Compound & Space group & Functional & Result \\
\hline
LiBa3IrO6 & C2/c & r2SCAN & electron effective mass m$_{n}$* (density of states) 8.1 mₑ; effective density of states at the conduction band edge at 300 K 5.8e+20 cm⁻³; splitting between the lowest CB and the next like-spin CB 0.00 eV; hole effective mass 26 mₑ; density of states effective mass of holes 15 mₑ; effective density of states at the valence band edge at 300 K 1.4e+21 cm⁻³ \\
NbPdGa$_{2}$ & No. 123 & r2SCAN & principal EFG component V$_{zz}$ at the Nb site 5.82 ×10²¹ V/m²; asymmetry parameter of the electric field gradient at Nb 0.00; absolute value of the nuclear quadrupole coupling constant of niobium 45.0 MHz; highest zero-field quadrupole resonance frequency of the Nb nuclei 7.50 MHz; principal EFG component V$_{zz}$ at the Pd site 5.15 ×10²¹ V/m²; asymmetry parameter of the electric field gradient at Pd 0.00 \\
C$_{7}$H$_{3}$Cl$_{2}$N & No. 12 & r²SCAN+rVV10 & electron effective mass m$_{e}$* along the c direction 2.5 mₑ; b-axis electron effective mass 12 mₑ; effective mass of electrons normal to the (100) plane 12 mₑ \\
Ba$_{3}$ZnSi$_{2}$ & No. 14 & r2SCAN & elastic constant C$_{46}$ 1.1 GPa \\
C$_{12}$H$_{14}$CoN$_{4}$O$_{6}$S$_{2}$ & No. 14 & r²SCAN+rVV10 & V/N 10.9 Å3/atom \\
ScRuPdGa & No. 216 & r2SCAN & real part of the relative permittivity at 633 nm 1.3; imaginary dielectric function ε$_{2}$(633 nm) 16 \\
LaNi$_{3}$Pd$_{2}$ & No. 191 & r2SCAN & total magnetic moment per atom 0.28 μ_B/atom \\
Li$_{3}$Tl$_{3}$VCl$_{8}$ & No. 166 & r²SCAN+U+rVV10 & shortest V–Cl distance 2.52 Å; shortest Li–Cl distance 2.57 Å; shortest Tl–Cl distance 3.14 Å \\